Computed values

formula	case	method	mean Ti–O bond distance [angstrom]	mean Ti–N bond distance [angstrom]	shortest intermolecular C···H distance [angstrom]	shortest intermolecular O···H distance [angstrom]	shortest intermolecular H···H distance [angstrom]
solid Ti(C6H6NO)2(NMe2)2 (C6H6NO has SMILES Cc1cccc([O-])n1)	molecular solid, space group: P-1, formula units per primitive cell: 2	rev-vdW-DF2	2.031	2.095	2.54	2.46	2.26